DFT results

Formula; Case; Method; Remark; Forward barrier height [eV]; Backward barrier [eV]; Energy of the final state relative to the initial state [eV]
a Si dangling bond (backed by three O) near the interface of SiO2 on Si(001); 3.1 Å into the amorphous SiO2 from interface 1, total charge +1, reaction: Si-H + H on an anion → bare Si + H2; HSE06; "one path at one site in one model; the H2 is bound to the site; this method missed its lab check"; 1.15; 0.22; 0.92